| formula | space group | method | remark | result |
|---|---|---|---|---|
| Sr2Ir | #12 | r²SCAN | - | unscreened free-carrier plasma energy ħω_p 2.69 eV; minimum unscreened ħω_p over polarizations 2.20 eV; lowest volume plasmon energy Ep 7.11 eV; total solar absorptance of an opaque surface 53 %; daylight transmission at 10 nm thickness 38 %; hyperbolic bandwidth 0.00 eV |
| RbUO3Cl | P21/m | r²SCAN | - | stiffness coefficient c46 2.4 GPa |
| Ba3CaGa3 | #194 | r²SCAN | - | orbital-resolved DOS at EF for Ba 5d (eV⁻¹ per Ba atom) 0.77; orbital-resolved DOS at EF for Ca 3d (eV⁻¹ per Ca atom) 0.30; orbital-resolved DOS at EF for Ga 4s (eV⁻¹ per Ga atom) 0.012; orbital-resolved DOS at EF for Ga 4p (eV⁻¹ per Ga atom) 0.46 |
| Sc2MgRh4Zn | #166 | r²SCAN | metallic, and in good metals electrons carry most of the heat | bulk-to-shear modulus ratio 2.29; longitudinal sound velocity 5.47 km/s; transverse elastic wave velocity vt 2.87 km/s; average speed of sound 3.21 km/s; θ_Debye 386 K; minimum lattice thermal conductivity κ_min 1.0 W/mK |
| Ac2PaPuN6 | P21/c | r²SCAN | - | hole band mass in a direction inclined at 2° to [100] 1.1 m_e; mh at 2° to the (001) plane normal 1.4 m_e; b-axis hole mass mh,b 1.5 m_e |
| C6H10BaNiO11 | #9 | r2SCAN+U+rVV10 | - | Weiss constant θ -0.22 K |
| Sc4NiPt2 | R-3m | r²SCAN | - | scandium 3d occupation number per atom 1.8; mean energy of the filled scandium 3d states measured from the Fermi level -2.45 eV; nickel 3d occupation number per atom 8.9; mean energy of the filled nickel 3d states measured from the Fermi level -2.03 eV; platinum 5d occupation number per atom 8.9; mean energy of the filled platinum 5d states measured from the Fermi level -4.25 eV |
| V7Ru | #229 | r²SCAN | - | free-carrier plasma frequency 5.88 eV; root-mean-square Fermi velocity 3.77 ×10⁵ m/s; product of resistivity and mean free path 5.91 ×10⁻¹⁶ Ω m²; degree of transport spin polarisation -8 % |
| cubic Rb3Bi | #225 | r2SCAN+rVV10 | - | E_f -0.5 eV per atom |
| Np2O2S | P-3m1 | r²SCAN | - | me* 2.30 m_e |
| Ag6TeS2 | #15 | r²SCAN | - | E_f -0.1 eV per atom |
| InSbTe3 | #62 | r2SCAN+rVV10 | - | stiffness coefficient c11 18.5 GPa; stiffness coefficient c12 12.8 GPa; stiffness coefficient c13 13.2 GPa; stiffness coefficient c22 49.4 GPa; stiffness coefficient c23 9.8 GPa; stiffness coefficient c33 33.9 GPa |
| Ta3IrN | Cmcm | r²SCAN | - | orbital-resolved DOS at EF for Ta 5d (eV⁻¹ per Ta atom) 0.75; orbital-resolved DOS at EF for Ir 5d (eV⁻¹ per Ir atom) 0.56; orbital-resolved DOS at EF for N 2p (eV⁻¹ per N atom) 0.062 |
| Pd2AgSi4 | #166 | r²SCAN | - | L* value 78; CIELAB red-green coordinate a* 3; CIELAB b* 5; C*ab 6 |
| Y2IrCu3Ge4 | #115 | r²SCAN | - | absorption cross section per unit volume of a small sphere in water from 400 to 700 nm 17 μm²/μm³; absorption cross section per unit volume of a small sphere in water from 700 to 1350 nm 5.9 μm²/μm³ |
| Ge3Si13 | #1 | r²SCAN | - | stiffness coefficient c11 189 GPa; stiffness coefficient c12 47.8 GPa; stiffness coefficient c13 40.2 GPa; stiffness coefficient c22 184 GPa; stiffness coefficient c23 45.0 GPa; stiffness coefficient c33 192 GPa |
| Ti2NbSe6 | #12 | r2SCAN+rVV10 | - | unsigned quadrupole coupling constant (QCC) of Nb 49.4 MHz; highest NQR transition frequency for Nb 8.20 MHz |
| MnSb2O6Te | #15 | r2SCAN+U | - | D_calc 5.80 g cm⁻³ |
| dyscrasite (Ag3Sb) | #25 | r²SCAN | - | electric field gradient Vzz at Sb 11.6 ×10²¹ V/m²; Sb-site field-gradient asymmetry parameter 0.78; unsigned quadrupole coupling constant (QCC) of Sb 152 MHz; highest NQR transition frequency for Sb 41.6 MHz |
| SrAg7F12 | #8 | r²SCAN | - | E_f -1.7 eV per atom |
| Cr4GeSe8 | #216 | r²SCAN | - | E_f -0.7 eV per atom |
| TlMnCrO6 | #5 | r2SCAN+U | - | mean Bader atomic volume of thallium 15.3 Å3; mean Bader atomic volume of manganese 6.5 Å3; mean Bader atomic volume of chromium 6.2 Å3; mean Bader atomic volume of oxygen 11.9 Å3 |
| CuGa2AsTe2 | #119 | r2SCAN+rVV10 | - | cell volume per atom 25 Å^3/atom |
| Y3PTe2 | #12 | r2SCAN+rVV10 | - | stiffness coefficient c11 129 GPa; stiffness coefficient c12 37.4 GPa; stiffness coefficient c13 51.7 GPa; stiffness coefficient c22 130 GPa; stiffness coefficient c23 51.5 GPa; stiffness coefficient c33 115 GPa |